Simulation summary

Task: estimate the MACE-MPA-0 (machine-learned potential) result for L21 HoCu2In (110) (4.6 Å thick film).
Answer: surface formation energy 1.05 J/m^2

Q: What does GGA-PBEsol give for La3IrNi2Zn3 (10-10) (P-62m) (12.3 Å thick film)?
A: The surface formation energy is 1.21 J/m^2.

Task: estimate the GGA-PBEsol result for Ni2CuSn4 (10-11) (R-3m) (7.1 Å thick film).
Answer: surface formation energy 0.95 J/m^2

Task: estimate the MACE-MPA-0 (machine-learned potential) result for the (010) surface of ScAgTe2O8 (Cmmm) (10.7 Å film).
Answer: surface formation energy 0.15 J/m^2

Q: What does HSE06 give for NbAu4 (110) (I4/m) (4.5 Å thick film) (remark: doubtful: it includes the strain energy of another functional's geometry)?
A: The surface formation energy is 1.17 J/m^2.

Q: What does PBEsol+SOC give for NpPd2Ge2 (100) (I4/mmm) (4.1 Å thick film)?
A: The surface formation energy is 1.40 J/m^2.

Task: estimate the GGA-PBEsol result for the (110) surface of Ni3CuAl2 (P4/mmm) (6.1 Å film).
Answer: surface formation energy 1.81 J/m^2

Task: estimate the GGA-PBEsol result for BaAuGe2 (001) (Cmcm) (6.7 Å thick film).
Answer: surface formation energy 0.86 J/m^2